| formula | symmetry | case | theory | remark | result |
|---|---|---|---|---|---|
| Au-Ag compound Au3Ag4 | C2/m | (001) surface plane, 12.5 Å thick film | HISS | - | calculated band gap 0.00 eV |
| Co-Ag-Cu compound CoAgCu5 | R3m | (11-20) surface plane, 6.5 Å thick film | LDA | - | work function 4.52 eV |
| TaCu5 | P4/mmm | - | r2SCAN+D3(BJ)-ATM+SOC | doubtful: it includes the strain energy of another functional's geometry | formation energy 0.07 eV/atom |
| strontium manganese nickel arsenide SrMnNiAs2 | I-4m2 | (100) surface plane, 8.0 Å thick film | GGA-PBEsol | - | density of states within about 0.2 eV of the Fermi level 0.587 states/eV per atom; spin polarisation near the Fermi level 10.54 %; largest spin moment on one atom 2.726 μB |